Simulation summary

Ti8CN3 (C222); AM05 (remark: doubtful: it includes the strain energy of another functional's geometry); energy of mixing from Ti2N and Ti2C in the I41/amd structure -6.864 meV/atom